Computed values

With r2SCAN+rVV10, we obtain for a theta-Al2O3 (100) slab model (space group C2/m, 6 cation layers, no substrate) (indexed on a 11.8 × 2.9 × 5.6 Å cell, 2×1 cell, with 2 × (O replaced by NH) on each face per 33 Å² cell) (remark: not checked against measurements) a ⟨q_Bader⟩ of cations in cation layer 1 (surface layer = 1, average of both faces) of 2.47 e, a ⟨q_Bader⟩ of cations in cation layer 2 (surface layer = 1, average of both faces) of 2.51 e and a ⟨q_Bader⟩ of cations in cation layer 3 (surface layer = 1, average of both faces) of 2.51 e.
With r2SCAN, we obtain for wurtzite GaN co-doped with Mg (8.33% of cation sites) and Hf (8.33% of cation sites) ((0001) film, +2% biaxial strain, one Ga40Mg4Hf4N48 SQS, single-domain) (remark: not checked against measurements) an elastic constant C11 of 292 GPa, an elastic constant C12 of 106 GPa, an elastic constant C13 of 95 GPa, an elastic constant C33 of 284 GPa and an elastic constant C44 of 92 GPa.
Calculations on O trapped at a vacancy of Rh in RhSi (space group Pnma) (O next to 3 Si) with r2SCAN+rVV10 on rescaled r2SCAN geometries (remark: not checked against measurements) yield a binding energy Eb between the vacancy and the O interstitial (zero-point vibrations omitted, positive if binding is favourable) of 2.98 eV and a zero-point-corrected vacancy binding energy E_bind of interstitial O (ZPE from r2SCAN, positive when binding is favorable) of 2.97 eV.
Calculations on the (Vac_{In}–Ga_{Zn}) defect complex in IGZO (space group P2/m, no. 10) (Ga and Zn ordered in rows, charge -1, spin 1/2, on the In site with 6 O at a mean 2.19 Å, about Cs symmetry, nucleus: In with 6 O at 2.10 to 2.27 Å, 2.22 Å from the atom with the most spin, mean of 2 alike) with DD-PBE0 on HSE06 geometries yield an indium-115 quadrupole coupling constant eQV_zz/h of 154 MHz and a net spin within the atom's Voronoi cell of -0.005 electrons.
Calculations on a 3-layer stack of WSe2 in AbA BcB AbA stacking (sites lettered from the bottom, anions in capitals, doped by two symmetric gates, carriers at 300 K, atoms held fixed) with rev-vdW-DF2 (remark: not checked against measurements) yield a p_1/p_tot (layers numbered from the bottom) at hole doping p_tot = 0.3×10¹³ cm⁻² of 0.20, a p_2/p_tot (layers numbered from the bottom) at hole doping p_tot = 0.3×10¹³ cm⁻² of 0.61, a p_3/p_tot (layers numbered from the bottom) at hole doping p_tot = 0.3×10¹³ cm⁻² of 0.20, a proportion of carriers residing in layer 1 from the bottom for a total sheet electron density of 0.3×10¹³ cm⁻² of 0.30, a proportion of carriers residing in layer 2 from the bottom for a total sheet electron density of 0.3×10¹³ cm⁻² of 0.40 and a proportion of carriers residing in layer 3 from the bottom for a total sheet electron density of 0.3×10¹³ cm⁻² of 0.30.
With HSE06, we obtain for V_O + S near the interface of a-SiO2 on a-InGaZnO4 (model 2) (at a depth of 0.5 Å in amorphous InGaZnO4 from interface 1) (remark: one site in one model; this method missed its lab check) an isotropic S-33 hyperfine coupling constant of the atom with the largest spin density, charge state +1 of 31.9 MHz.
Calculations on an N atom (bonded to 2 N, and to 2 Mo of the surface) of intact adsorbed benzotriazole on (110) surface of molybdenum with a 2×1 superstructure of oxygen in threefold hollows at half-monolayer coverage (at a coverage of 0.89/nm²) with PBEsol ΔSCF on r2SCAN+rVV10 geometries (remark: not checked against measurements) yield a core-level N 1s binding-energy shift (relative to N bonded to 2 N in gaseous benzotriazole, after adding the adsorbate-free surface's work function) of -0.82 eV.
With transition-state theory on rev-vdW-DF2//r2SCAN+rVV10, we obtain for the reaction HfI4 → HfI4* (between the inhibitors) at a full inhibitor layer of bis(dimethylamino)dimethylsilane (bound by SiMe2(NMe2)2 → SiC4H12N* + C2H6N*; 1.3 per nm²) on bare W(110) (1.48 nm² cell, gas at 10 Pa) (remark: not checked against measurements; from a constrained structure, not a true saddle; the inhibitors move aside, over an unknown barrier; the top may be a constrained point on the way into the layer; with estimated vibrations) a common logarithm of the forward reaction rate coefficient (per second, from the adsorbed state) at 250 °C of 0.8.